Calculated properties

Within DFT (LDA), Cd2Al3InO8 (R-3m) is found to have a heat of formation of -2.66 eV atom⁻¹.